r2SCAN+D3(BJ) predicts that CuScW2O8 in C2/c has a cell volume per atom of 11.3 Å3/atom.

DFT (r2SCAN) predicts that SnSi7 in I-42m, #121 (under 4 GPa pressure) has a cell volume per atom of 20.8 Å3/atom.

hybrid DFT (HSE06) gives InGaAl2Sb4 in Cm, #8 a cell volume per atom of 30.6 Å3/atom.

Stillinger-Weber (force field) gives Cd4SSe2Te in Pmm2, #25 a cell volume per atom of 28.4 Å3/atom.